First-principles data

Compound	Space group	Theory	Result
NaNb3Cl8 (sodium niobium chloride)	R-3m	r2SCAN meta-GGA	elastic constant (C11) 82.9 GPa; elastic constant (C12) 27.0 GPa; elastic constant (C13) 8.4 GPa; elastic constant (C33) 25.6 GPa; elastic constant (C44) 7.0 GPa; elastic constant (C14) -1.7 GPa
Sr-Pd-Sn compound Sr2Pd5Sn3	Ibam	r2SCAN meta-GGA	nearest neighbours (Pd–Sn) 2.63 Å; nearest neighbours (Sr–Pd) 3.19 Å
Sc-Hf-Co compound Sc2HfCo9	R-3m	r2SCAN meta-GGA	site moments (Sc) -0.39 μB; site moments (Hf) -0.35 μB
RbLiHfF6 (rubidium lithium hafnium fluoride)	P-31c	r2SCAN meta-GGA	bulk modulus 27 GPa
La5Pt2As (lanthanum platinum arsenide)	I4/mcm	r2SCAN meta-GGA	reflectance (450 nm) 35 %; reflectance (550 nm) 48 %; reflectance (633 nm) 59 %; reflectance (650 nm) 59 %
Y-Pt-Al compound Y3PtAl3	C2/m	r2SCAN meta-GGA	bulk modulus 77 GPa
V6PdSb (vanadium palladium antimonide)	Pm-3	r2SCAN meta-GGA	nearest neighbours (V–V) 2.40 Å; nearest neighbours (V–Pd) 2.73 Å; nearest neighbours (V–Sb) 2.75 Å
Sc2SnS	R3m	r2SCAN meta-GGA	interband ε2 (0.5 eV) 33; interband ε2 (0.75 eV) 20; interband ε2 (1 eV) 23; interband ε2 (1.25 eV) 27; interband ε2 (1.5 eV) 24; interband ε2 (2 eV) 19
Na3GeTe3	P21/c	r2SCAN+rVV10	formation energy -0.78 eV/atom
Pd8AgTe2 (palladium silver telluride)	C2/m	r2SCAN meta-GGA	field gradient Vzz (Ag) -1.38 ×10²¹ V/m²; field gradient's asymmetry (Ag) 0.76; field gradient Vzz (Te) -7.61 ×10²¹ V/m²; field gradient's asymmetry (Te) 0.84
EuB2O4	Pbcn	r2SCAN meta-GGA	elastic constant (C44) 18.4 GPa; elastic constant (C55) 20.2 GPa; elastic constant (C66) 77.2 GPa
SrVF4 (strontium vanadium fluoride)	C2/c	r2SCAN+U	shear modulus 29.8 GPa; Young's modulus 78.4 GPa; Poisson ratio 0.31; density 4.09 g/cm³; hydrostatic bulk modulus 68.5 GPa; universal anisotropy index 0.25